Computed values

Ba3InRu2O9 in P6_3/mmc by DFT (r2SCAN) => NN Ru–O separation 1.94 Å, NN In–O separation 2.14 Å, NN Ba–O separation 2.88 Å
Sr3Rh in Cmcm by r²SCAN+rVV10 => NN Sr–Rh separation 2.99 Å
YTaN2 in Pnma by DFT (r2SCAN) => NN Ta–N separation 2.02 Å, NN Y–N separation 2.42 Å
tetragonal Cu2CdGeSe4 by DFT (r2SCAN) => NN Cu–Se separation 2.41 Å, NN Ge–Se separation 2.41 Å, NN Cd–Se separation 2.66 Å
Cu2TcBr6 in R-3 by r²SCAN+rVV10 => NN Cu–Br separation 2.35 Å, NN Tc–Br separation 2.53 Å
YMgCu2 in P6_3/mmc by DFT (r2SCAN) => minimum Cu–Cu interatomic distance 2.68 Å, NN Mg–Cu separation 2.72 Å, NN Y–Cu separation 2.84 Å
Ni2Sc2O7 in Fd-3m by r²SCAN+U => NN Ni–O separation 1.85 Å, NN Sc–O separation 2.05 Å
BaMo3O10 in P2_1/c by DFT (r2SCAN) => NN Mo–O separation 1.70 Å, NN Ba–O separation 2.66 Å